Relaxed structures from a DFT study of Ti on Ga's site at the Ga core of the 90° Shockley partial in GaAs (F-43m)

They can include metastable forms and reference structures, such as a clean host or a free molecule. Learned potentials proposed many of the starting structures, and made any amorphous part.

The defect in the dipole's cell (As288Ga287Ti, charge +1), relaxed in r2SCAN:
576
Lattice="19.6274 -19.6999 0.0151 21.968 19.6999 -0.0305 0 0 16.0337" pbc="T T T"
Ga 22.714 -15.99 0.01
As 15.679 -13.53 0.01
As 22.619 -13.535 0.007
Ga 18 -12.709 0.011
As 10.982 -10.251 0.022
As 17.97 -10.249 0.009
Ga 20.29 -9.434 0.006
As 20.327 -6.975 0.007
As 27.202 -6.992 0
Ga 22.645 -6.151 0.003
Ga 29.506 -6.204 0.019
Ga 8.617 -6.116 0.017
Ga 15.712 -6.144 0.001
As 22.768 -3.692 0.002
As 29.563 -3.746 0.012
As 8.511 -3.627 0.015
Ga 3.804 -2.861 0.014
Ga 18.206 -2.865 0.001
Ga 25.088 -2.863 -0.006
As 18.538 -0.421 0.002
Ga 1.095 0.42 0.02
As 35.443 2.826 0.003
As 21.145 2.874 -0.004
Ga 16.641 3.745 0
Ga 23.476 3.711 -0.006
Ga 37.754 3.712 -0.013
As 30.602 6.106 0.03
As 16.707 6.179 0.005
As 23.586 6.167 -0.003
Ga 19.002 6.988 -0.002
Ga 25.916 6.981 0.002
Ga 32.939 6.957 0
As 12.133 9.405 -0.013
As 19.022 9.434 0.002
As 25.954 9.445 -0.002
Ga 14.43 10.2 0.026
Ga 21.32 10.263 -0.007
Ga 28.281 10.269 0.01
As 21.281 12.718 -0.011
As 28.258 12.741 -0.006
Ga 16.687 13.46 -0.01
Ga 23.583 13.543 -0.013
As 23.471 15.999 -0.023
Ga 18.847 16.797 -0.022
As 3.439 -0.412 0.079
Ga 7.835 0.485 0.057
Ga 30.587 3.62 0.085
As 14.404 12.639 0.068
Ga 31.872 -3.019 0.215
Ga 13.89 0.607 0.246
As 32.429 -0.629 0.724
Ga 11.65 0.555 1.309
As 34.723 -0.619 1.74
As 12.28 -3.569 1.864
As 28.792 -0.476 1.949
Ga 24.331 0.427 1.932
As 10.951 2.889 1.889
Ga 8.702 7.01 1.946
As 16.979 -16.815 2.011
Ga 19.282 -15.983 2.015
As 19.168 -13.531 2.012
As 26.04 -13.493 1.991
Ga 14.471 -12.744 2.016
Ga 21.473 -12.712 2.01
As 14.468 -10.261 2.01
As 21.439 -10.258 2.008
As 28.306 -10.26 1.988
Ga 30.616 -9.512 2.001
Ga 9.818 -9.393 2.03
Ga 16.804 -9.435 2.015
Ga 23.741 -9.431 2.007
As 30.606 -7.085 2.008
As 16.845 -6.966 2.02
As 23.77 -6.98 2.006
As 9.834 -6.896 2.023
Ga 19.183 -6.152 2.013
Ga 26.076 -6.176 2.001
Ga 12.187 -6.07 1.957
As 5.018 -3.667 2.027
As 19.313 -3.692 2.018
As 26.168 -3.719 1.999
Ga 35.106 -3.038 2.006
Ga 21.65 -2.856 2.002
Ga 28.472 -2.934 2.013
Ga 14.733 -2.807 1.996
As 21.976 -0.408 1.985
Ga 17.503 0.417 2.03
Ga 39.267 0.432 1.97
As 4.228 2.878 1.999
As 17.718 2.871 2.005
As 24.639 2.874 1.987
Ga 34.154 3.573 2.008
Ga 20.023 3.701 2.003
Ga 27.011 3.671 1.997
Ga 6.474 3.773 1.975
Ga 13.199 3.795 1.967
As 27.09 6.141 2
As 34.101 6.075 1.995
As 13.261 6.217 2
As 20.129 6.155 2.002
Ga 29.437 6.944 2.04
Ga 15.567 6.972 2.009
Ga 22.437 6.989 2.002
As 15.577 9.409 2.025
As 22.474 9.447 2
As 29.464 9.434 2.015
Ga 17.867 10.234 2.007
Ga 24.788 10.273 2.001
As 17.83 12.682 2.005
As 24.764 12.735 1.994
Ga 20.115 13.52 1.995
Ga 27.082 13.571 2.003
As 20.003 15.975 1.982
Ga 22.281 16.817 1.98
As 21.953 19.273 1.984
Ga 32.891 -6.306 2.114
Ga 7.325 -2.775 2.081
As 15.205 -0.392 2.057
Ga 4.634 0.432 2.065
As 31.708 2.772 2.137
As 32.855 -3.875 2.238
As 7.03 -0.324 2.201
Ga 31.035 0.396 2.454
As 11.765 -0.371 3.649
Ga 11.192 -2.754 3.932
As 38.072 -0.431 3.912
Ga 27.647 0.405 3.903
Ga 35.689 0.415 3.878
Ga 9.852 3.795 3.924
As 9.847 6.226 3.938
As 20.434 -16.822 4.018
Ga 22.723 -15.99 4.024
As 15.674 -13.542 4.015
As 22.615 -13.541 4.015
Ga 17.998 -12.718 4.015
Ga 24.904 -12.715 4.012
As 10.982 -10.262 4.028
As 17.972 -10.259 4.014
As 24.864 -10.271 4.01
Ga 27.161 -9.48 3.998
Ga 13.306 -9.395 4.007
Ga 20.291 -9.44 4.012
As 20.33 -6.983 4.012
As 27.16 -7.047 4.006
As 13.331 -6.903 3.995
Ga 29.468 -6.337 4.011
Ga 22.643 -6.153 4.008
Ga 15.69 -6.114 4.024
Ga 8.67 -6.003 4.031
As 29.461 -3.921 4.001
As 36.236 -3.771 4.03
As 22.763 -3.698 4.004
As 15.798 -3.649 4.044
As 8.697 -3.492 4.031
Ga 3.778 -2.873 4.023
Ga 25.078 -2.876 3.999
Ga 18.177 -2.847 4.022
As 3.44 -0.42 4.018
As 25.349 -0.422 3.973
Ga 1.12 0.424 3.993
Ga 20.875 0.423 4.021
As 28.149 2.829 4.024
As 14.285 2.869 3.958
As 21.156 2.873 4.003
As 35.413 2.857 3.995
As 7.566 3.003 3.991
Ga 16.582 3.685 4.002
Ga 23.488 3.704 3.995
Ga 37.751 3.7 3.977
As 16.681 6.137 4.012
As 23.596 6.165 4
Ga 32.94 6.943 4.008
Ga 12.136 7.011 4.002
Ga 18.981 6.961 4.005
Ga 25.926 6.988 4.001
As 12.129 9.438 4.008
As 19.011 9.412 4.006
As 25.97 9.458 4
Ga 14.438 10.189 4.037
Ga 21.308 10.25 4.004
Ga 28.3 10.3 4.011
As 21.272 12.705 3.998
As 28.306 12.786 4.001
Ga 16.688 13.478 4.017
Ga 23.573 13.532 3.995
As 23.453 15.987 3.985
Ga 18.849 16.817 3.979
As 18.524 -0.404 4.074
Ga 14.063 0.401 4.054
Ga 30.569 3.611 4.132
As 30.596 6.098 4.072
As 14.422 12.619 4.077
Ga 31.67 -3.046 4.242
Ga 8.069 0.618 4.293
As 31.155 -0.641 4.771
Ga 10.307 0.603 5.329
As 28.852 -0.624 5.762
As 34.776 -0.482 5.927
Ga 39.245 0.421 5.926
As 10.941 2.923 5.904
As 16.955 -16.824 6.016
Ga 19.267 -15.995 6.02
As 19.158 -13.54 6.022
As 26.041 -13.501 6.025
Ga 14.507 -12.703 6.02
Ga 21.466 -12.721 6.021
As 21.43 -10.266 6.019
As 28.309 -10.264 6.001
As 14.485 -10.235 6.009
Ga 30.61 -9.488 6.029
Ga 9.815 -9.395 6.031
Ga 16.818 -9.425 6.017
Ga 23.732 -9.442 6.012
As 30.604 -7.058 6.038
As 16.858 -6.966 6.014
As 23.756 -6.993 6.014
As 9.827 -6.903 6.03
Ga 19.192 -6.152 6.015
Ga 26.062 -6.205 6.012
Ga 12.174 -6.061 6.015
As 26.129 -3.759 6.012
As 4.996 -3.7 6.014
As 19.324 -3.697 6.013
As 12.233 -3.574 6.016
Ga 28.427 -3.029 5.986
Ga 21.659 -2.862 6.011
Ga 35.079 -2.946 6.017
Ga 7.299 -2.808 6.016
As 21.989 -0.416 6.017
Ga 24.308 0.439 5.998
As 4.229 2.88 6.013
As 17.696 2.865 6.011
As 24.621 2.883 6.008
Ga 13.231 3.714 5.971
Ga 20.015 3.689 6.004
Ga 26.977 3.699 6.001
Ga 34.233 3.69 6.038
Ga 6.491 3.761 6.021
As 20.123 6.147 6.008
As 13.257 6.161 5.99
As 27.077 6.16 6.013
As 34.153 6.153 6.011
Ga 8.708 6.998 5.961
Ga 15.555 6.957 6.017
Ga 22.434 6.976 6.004
Ga 29.42 6.972 6.049
As 15.575 9.398 6.038
As 22.469 9.434 6.005
As 29.456 9.449 6.023
Ga 17.869 10.219 6.011
Ga 24.783 10.256 6.004
As 17.839 12.665 6.009
As 24.75 12.715 5.998
Ga 20.116 13.528 6
Ga 27.063 13.546 5.998
As 20.004 15.986 5.987
Ga 22.284 16.826 5.989
As 21.971 19.286 5.963
Ga 32.899 -6.294 6.092
Ga 14.646 -2.781 6.06
As 6.745 -0.4 6.09
Ga 4.465 0.419 6.055
Ga 17.332 0.421 6.072
As 32.867 -3.86 6.172
As 14.938 -0.334 6.199
As 31.907 2.823 6.152
Ga 32.55 0.441 6.46
As 10.195 -0.389 7.634
Ga 10.808 -2.775 7.913
As 25.509 -0.421 7.938
Ga 27.902 0.417 7.897
Ga 35.929 0.39 7.882
Ga 9.87 3.773 7.923
As 20.426 -16.824 8.026
Ga 22.716 -15.993 8.025
As 15.678 -13.53 8.028
As 22.621 -13.537 8.024
Ga 18 -12.71 8.028
Ga 24.902 -12.677 8.016
As 10.98 -10.251 8.039
As 17.97 -10.25 8.026
As 24.878 -10.235 8.017
Ga 13.313 -9.418 8.017
Ga 20.29 -9.433 8.024
Ga 27.184 -9.442 8.005
As 20.327 -6.975 8.024
As 27.203 -6.994 8.017
As 13.357 -6.945 7.995
Ga 22.644 -6.151 8.02
Ga 29.506 -6.205 8.035
Ga 8.592 -6.118 8.033
Ga 15.706 -6.141 8.019
As 36.228 -3.797 8.003
As 8.5 -3.661 8.031
As 15.835 -3.685 8.014
As 22.769 -3.691 8.018
As 29.563 -3.746 8.029
Ga 3.804 -2.864 8.029
Ga 18.196 -2.866 8.018
Ga 25.088 -2.863 8.011
As 18.538 -0.423 8.018
As 38.225 -0.437 7.964
Ga 1.098 0.418 8.036
Ga 20.859 0.424 8.002
As 35.443 2.826 8.02
As 7.627 2.881 7.996
As 21.143 2.872 8.013
As 28.186 2.857 7.983
As 14.361 2.999 8.006
Ga 23.474 3.708 8.01
Ga 37.753 3.712 8.005
Ga 16.644 3.751 8.016
As 30.601 6.105 8.047
As 9.841 6.204 7.96
As 16.711 6.185 8.022
As 23.582 6.163 8.014
Ga 12.139 6.979 7.992
Ga 19.005 6.991 8.014
Ga 25.911 6.976 8.018
Ga 32.937 6.958 8.016
As 12.134 9.409 8.003
As 19.023 9.436 8.019
As 25.946 9.437 8.015
Ga 14.43 10.203 8.042
Ga 21.32 10.264 8.01
Ga 28.271 10.259 8.027
As 21.28 12.718 8.006
As 28.244 12.724 8.01
Ga 16.688 13.462 8.006
Ga 23.581 13.543 8.003
As 23.47 15.998 7.993
Ga 18.848 16.798 7.995
As 3.44 -0.415 8.091
Ga 7.906 0.404 8.067
Ga 30.586 3.619 8.101
As 14.405 12.641 8.084
Ga 31.873 -3.019 8.232
Ga 13.897 0.618 8.284
As 32.429 -0.629 8.741
Ga 11.647 0.613 9.304
As 34.723 -0.618 9.757
As 12.242 -3.571 9.865
Ga 24.331 0.427 9.949
As 10.971 2.93 9.907
As 16.978 -16.815 10.028
Ga 19.282 -15.983 10.031
As 19.168 -13.532 10.029
As 26.043 -13.504 10.004
Ga 14.47 -12.744 10.034
Ga 21.473 -12.713 10.025
As 14.466 -10.26 10.028
As 21.44 -10.258 10.024
As 28.307 -10.262 10.006
Ga 30.616 -9.512 10.018
Ga 9.815 -9.39 10.046
Ga 16.803 -9.434 10.032
Ga 23.741 -9.431 10.023
As 30.606 -7.084 10.025
As 16.844 -6.966 10.036
As 23.771 -6.979 10.022
As 9.827 -6.897 10.032
Ga 19.181 -6.153 10.03
Ga 26.076 -6.177 10.018
Ga 12.176 -6.053 9.961
As 5.019 -3.671 10.04
As 19.313 -3.693 10.031
As 26.169 -3.719 10.016
Ga 35.106 -3.038 10.023
Ga 21.65 -2.856 10.018
Ga 28.472 -2.934 10.03
Ga 14.689 -2.807 9.995
As 28.792 -0.476 9.965
As 21.976 -0.408 10.001
Ga 17.506 0.414 10.048
Ga 39.269 0.432 9.988
As 4.232 2.875 10.013
As 17.719 2.869 10.02
As 24.638 2.874 10.004
Ga 34.153 3.574 10.025
Ga 20.022 3.7 10.02
Ga 27.01 3.67 10.014
Ga 6.485 3.757 9.969
Ga 13.213 3.822 9.982
As 27.088 6.14 10.017
As 34.1 6.075 10.012
As 13.271 6.238 10.017
As 20.129 6.154 10.019
Ga 8.703 7.007 9.961
Ga 15.576 6.984 10.026
Ga 22.436 6.987 10.019
As 15.582 9.419 10.042
As 22.472 9.445 10.017
As 29.462 9.432 10.03
Ga 17.871 10.239 10.024
Ga 24.786 10.27 10.017
As 17.832 12.686 10.023
As 24.759 12.731 10.011
Ga 20.116 13.523 10.012
Ga 27.075 13.568 10.015
As 20.003 15.976 9.999
Ga 22.281 16.817 9.996
As 21.956 19.273 10.001
Ga 32.891 -6.306 10.131
Ga 7.336 -2.794 10.072
As 15.214 -0.399 10.076
Ga 4.635 0.429 10.075
Ga 29.435 6.943 10.057
As 7.018 -0.342 10.205
As 31.707 2.772 10.154
As 32.855 -3.874 10.255
Ga 31.035 0.396 10.471
As 11.755 -0.357 11.645
Ga 11.183 -2.739 11.915
As 38.072 -0.43 11.929
Ga 27.647 0.405 11.92
Ga 35.689 0.415 11.895
Ga 9.86 3.799 11.935
As 20.434 -16.822 12.033
Ga 22.723 -15.99 12.033
As 15.675 -13.541 12.032
As 22.615 -13.541 12.03
Ga 17.998 -12.718 12.031
Ga 24.904 -12.715 12.019
As 10.981 -10.261 12.042
As 17.972 -10.259 12.03
As 24.864 -10.271 12.023
Ga 27.162 -9.481 12.015
Ga 13.304 -9.389 12.025
Ga 20.291 -9.44 12.028
As 20.33 -6.983 12.028
As 27.16 -7.047 12.023
As 13.327 -6.895 11.999
Ga 29.469 -6.337 12.029
Ga 22.643 -6.153 12.024
Ga 15.688 -6.114 12.038
Ga 8.669 -6.003 12.039
As 29.461 -3.921 12.018
As 36.236 -3.77 12.047
As 22.763 -3.698 12.02
As 15.796 -3.649 12.035
As 8.694 -3.491 12.04
Ga 3.778 -2.875 12.029
Ga 25.078 -2.876 12.015
Ga 18.178 -2.846 12.032
As 3.441 -0.421 12.032
As 25.349 -0.422 11.99
Ga 1.12 0.424 12.012
Ga 20.88 0.424 12.039
As 28.149 2.829 12.041
As 14.287 2.872 11.969
As 21.157 2.874 12.02
As 35.413 2.858 12.012
As 7.569 3.008 12.002
Ga 16.584 3.686 12.017
Ga 23.489 3.705 12.012
Ga 37.751 3.7 11.994
As 16.682 6.139 12.028
As 9.848 6.228 11.959
As 23.597 6.166 12.017
Ga 32.94 6.943 12.025
Ga 12.138 7.015 12.018
Ga 18.982 6.962 12.022
Ga 25.926 6.988 12.018
As 12.129 9.441 12.026
As 19.012 9.413 12.023
As 25.97 9.459 12.017
Ga 21.309 10.25 12.021
Ga 28.3 10.3 12.025
As 21.272 12.706 12.016
As 28.305 12.786 12.013
Ga 16.688 13.479 12.035
Ga 23.573 13.532 12.012
As 23.453 15.987 12.003
Ga 18.849 16.817 11.996
As 18.53 -0.405 12.09
Ga 14.057 0.404 12.056
Ga 30.569 3.611 12.149
As 30.596 6.099 12.089
Ga 14.439 10.191 12.054
As 14.423 12.62 12.095
Ga 31.67 -3.046 12.259
Ga 8.024 0.616 12.285
As 31.154 -0.642 12.788
Ga 10.278 0.625 13.287
As 28.852 -0.624 13.779
As 34.776 -0.482 13.943
Ga 39.245 0.42 13.943
As 10.943 2.917 13.925
As 16.956 -16.824 14.032
Ga 19.267 -15.995 14.036
As 19.158 -13.54 14.038
As 26.038 -13.491 14.038
Ga 14.507 -12.702 14.036
Ga 21.466 -12.721 14.036
As 21.431 -10.266 14.035
As 28.31 -10.264 14.019
As 14.486 -10.232 14.024
Ga 30.611 -9.487 14.047
Ga 9.818 -9.399 14.047
Ga 16.819 -9.425 14.033
Ga 23.732 -9.442 14.027
As 16.859 -6.966 14.028
As 23.756 -6.993 14.03
As 9.829 -6.903 14.039
Ga 19.193 -6.152 14.031
Ga 26.062 -6.205 14.028
Ga 12.175 -6.067 14.025
As 26.129 -3.759 14.028
As 4.991 -3.698 14.029
As 19.324 -3.697 14.026
As 12.253 -3.552 14.02
Ga 28.427 -3.029 14.003
Ga 21.66 -2.862 14.027
Ga 35.078 -2.947 14.034
Ga 7.289 -2.803 14.01
As 21.991 -0.416 14.035
Ga 24.31 0.439 14.015
As 4.223 2.883 14.028
As 17.698 2.868 14.028
As 24.622 2.884 14.025
Ga 13.236 3.711 13.983
Ga 20.017 3.69 14.022
Ga 26.978 3.7 14.019
Ga 6.479 3.775 14.02
As 20.124 6.148 14.026
As 13.255 6.159 14.007
As 27.078 6.161 14.03
As 34.154 6.153 14.028
Ga 8.709 6.998 13.98
Ga 15.555 6.955 14.033
Ga 22.436 6.977 14.021
As 22.471 9.436 14.023
As 29.457 9.452 14.038
Ga 17.868 10.218 14.028
Ga 24.786 10.259 14.021
As 17.839 12.664 14.026
As 24.754 12.718 14.016
Ga 20.116 13.527 14.018
Ga 27.07 13.547 14.011
As 20.004 15.986 14.005
Ga 22.284 16.826 14.005
As 21.971 19.286 13.98
As 30.604 -7.058 14.056
Ga 32.899 -6.295 14.109
Ga 14.691 -2.777 14.06
As 6.742 -0.395 14.107
Ga 4.45 0.423 14.074
Ga 17.34 0.425 14.086
Ga 34.233 3.69 14.054
Ga 29.421 6.973 14.066
As 15.574 9.397 14.055
As 32.867 -3.86 14.189
As 14.941 -0.331 14.202
As 31.908 2.823 14.168
Ga 32.55 0.441 14.477
As 10.109 -0.421 15.626
Ti 10.845 -2.72 15.946
Ga 27.903 0.418 15.914
Ga 35.928 0.39 15.898
Ga 9.875 3.769 15.942
As 20.426 -16.823 16.043
Ga 24.9 -12.674 16.033
As 24.877 -10.233 16.033
Ga 13.315 -9.418 16.033
Ga 27.183 -9.44 16.022
As 13.36 -6.939 16.011
As 36.227 -3.798 16.02
As 15.842 -3.687 16.03
As 25.51 -0.421 15.955
As 38.224 -0.438 15.981
Ga 20.861 0.426 16.019
As 7.609 2.932 16.014
As 28.187 2.857 16
As 14.354 2.99 16.022
As 9.841 6.201 15.98
Ga 12.139 6.975 16.01
